Simulation summary

Cu2WO5 (space group C2/m) by r2SCAN+U -> density 6.02 g/cc, energy relative to the most stable decomposition products 66 meV/atom
pyrochlore lutetium stannate by hybrid DFT (HSE06) -> volume per atom 12.4 Å3/atom